Computed values

According to LDA, Mn$_{2}$Zr (Fd-3m) has a computed bandgap energy of 0.00 eV. At the HSE06 level, CuHf$_{6}$Te$_{2}$ (P-62m) shows a computed bandgap energy of 0.00 eV. At the PBEsol level, AgAl$_{4}$Ni$_{2}$ (R-3m) shows a computed bandgap energy of 0.00 eV. Experiment gives NiSi (Pnma) a band gap of 0 eV (metallic, no gap). At the LDA level, NiSi (nickel monosilicide) (Pmmn) shows a computed bandgap energy of 0.00 eV. At the HSE06 level, Ca$_{2}$MoN$_{4}$Sr (Pmn2$_{1}$) (at 2 GPa) shows a computed bandgap energy of 3.74 eV. According to PBEsol, AsHInNa (P6$_{3}$mc) has a computed bandgap energy of 0.84 eV. According to r²SCAN, Bi$_{6}$Ce$_{2}$LaSn$_{3}$ (C2/m) has a computed bandgap energy of 0.00 eV. At the r²SCAN level, Zr7Cr6 (R-3m) shows a computed bandgap energy of 0.00 eV. At the GW (G₀W₀@HSE06) level, Cd$_{2}$S$_{5}$TeZn$_{4}$ (P3) shows a computed bandgap energy of 3.07 eV. According to PBEsol+D3(BJ), C$_{14}$H$_{12}$N$_{2}$S$_{4}$ (P-1) (at 2 GPa) has a computed bandgap energy of 0.70 eV. At the optPBE-vdW level, As$_{2}$Ga$_{3}$In$_{4}$P$_{5}$ (R3m) (lattice parameters set to In$_{4}$Ga$_{3}$P$_{5}$Sb$_{2}$ values) shows a computed bandgap energy of 0.00 eV. According to vdW-DF3-opt2, Ag$_{7}$F$_{31}$Zr$_{6}$ (R-3) (+1% strain applied along the [11-20] axis) has a computed bandgap energy of 2.71 eV.